ScAlN2 (space group #123), +1.6% biaxial strain in (001), no Poisson relaxation by r2SCAN => softest optical mode frequency at q = 0 (negative if unstable) -45.27 1/cm